- 4-atom In cluster on bare W-terminated WC(0001), most stable cluster geometry obtained, surface reaction not included: r2SCAN+rVV10 (remark: this method missed its lab check; a larger cell may hold a lower, longer shape) energy released per atom when isolated adatoms aggregate into the cluster (positive if exothermic) 0.39 eV, energy required to detach a single atom from the cluster onto the bare surface as an isolated adatom 0.61 eV, Eb = (E_slab + n E_atom − E_cluster/slab)/n 3.41 eV, energy to split into supported clusters of 2 and 2 atoms 0.82 eV
- Si DB backed by three Si atoms near the Si(001)/HfSiO4 interface, 0.6 Å into the Si from interface 1, the upper (001) face of Si against HfSiO4, total charge +1, reaction: Si-H + H in a bond of the channel → bare Si + H2: r²SCAN (remark: one path at one site in one model; the H2 is bound to the site; the reactants have a lower arrangement; the same calculation in HSE06 missed its lab check) forward reaction barrier 0.76 eV, reaction energy ΔEr (EFS − EIS) 0.31 eV
- (101)-oriented alpha-cristobalite SiO2 with 4.9 Q3 Si-OH surface sites per nm², band of the skeletal bend at N bonded to two C and Si (mixed with the rock of CH3 bonded to C; one mode per cell) at the reacting site after the step O-SiMe3* + SiH2(NEt2)2 → O-SiH2(NEt2)* + SiMe3(NEt2) (earlier: SiMe3(NMe2) binds at O-H and loses NMe2 as HNMe2), 1.6 nm² surface cell: GGA-PBEsol (remark: not checked against measurements; the product may have lower forms; less sure, as it couples to atoms that were held; rough, from few k-points) in-plane IR intensity per cell (x + y) 25 km/mol
- As2Se3 glass, one N2 molecule, lowest-energy interstitial site of one cell, centre 2.93 Å from the nearest pristine host atom, shortest contact with the host N···Se 3.33 Å: rev-vdW-DF2 on r2SCAN+rVV10 geometries (remark: not checked against measurements; a learned potential made the glass) E_sol (vs. free gas, < 0 if bound) -0.13 eV
- reaction Rh(MeCp)(chd)(g) + 11/2 O3(g) → Rh(s) + C6H6(g) + 6 CO2(g) + 9/2 H2O(g), chd: 1,3-cyclohexadiene: rev-vdW-DF2 (remark: this method missed its lab check, putting depositions too far uphill) ΔEel for the reaction -42.05 eV, free energy of reaction, ΔGr, at 200 °C and a partial pressure of 1 bar for each gas -45.20 eV, free energy of reaction, ΔGr, at 300 °C and a partial pressure of 1 bar for each gas -45.90 eV, free energy of reaction, ΔGr, at 400 °C and a partial pressure of 1 bar for each gas -46.59 eV
- the reaction Ti(NH3)CpCl* → TiCpCl* + NH3* on N/Ti-terminated TiN(100): r2SCAN+rVV10//rev-vdW-DF2 (remark: the same calculation in rev-vdW-DF2 missed its lab check) activation energy (Ea) relative to the adsorbed reactant state 0.07 eV
- amorphous In-Ga oxide (In:Ga = 3:1), metal with a share of the trapped electrons at interstitial H (charge -1; with two electrons trapped on metals): r²SCAN (remark: such values missed their lab check, which had only other elements; a learned potential made the glass; most sites may ionize in a larger cell; some sites aren't minima in HSE06; most sites include a lasting rearrangement of the glass; most sites are probably less stable than at charge +1) ¹¹⁵In NMR quadrupolar coupling magnitude abs(C_Q), averaged over 48 In sites 263 MHz, minimum magnitude of the ¹¹⁵In quadrupolar coupling constant C_Q over 48 In sites 67 MHz, ¹¹⁵In quadrupole coupling e²qQ/h (C_Q), largest magnitude among 48 sites occupied by In 565 MHz, ¹¹⁵In C_Q magnitude std. dev. (1σ, 48 In sites) 99 MHz, ¹¹⁵In NMR quadrupolar coupling magnitude abs(C_Q), averaged over the 11 sites with 3 In–O bonds each 344 MHz, ¹¹⁵In NMR quadrupolar coupling magnitude abs(C_Q), averaged over the 24 sites with 4 In–O bonds each 258 MHz
- amorphous oxide of In and Zn in the atomic ratio 1:1, O atom (bonded to 1 In and 2 Zn at 1.92 to 2.04 Å), undefected host, quenched structure no. 7: r2SCAN with semicore states (remark: such values missed their lab check; a learned potential made the glass) ¹⁷O quadrupolar coupling constant C_Q 6.29 MHz